Calculations on a Ga atom (neighbours O at 1.83, 1.86 and 1.86 Å; H at 1.63 Å; nearest metal Zn at 2.90 Å; 1.63 Å from the defect) at an O vacancy holding one H (charge +1; as H on metal; the missing O was bonded to 2 In, 1 Ga and 1 Zn; nearest metals Ga at 1.8 Å, In at 2.2 Å, In at 2.3 Å, Zn at 2.4 Å and In at 3.6 Å) in a-InGaZnO4 (cooling rate 270 K/ps) with DFT-r2SCAN (remark: such values missed their lab check; a learned potential made the glass) yield a ⁷¹Ga QCC (C_Q) of 14.8 MHz and an asymmetry parameter of the nuclear quadrupole interaction of 0.57.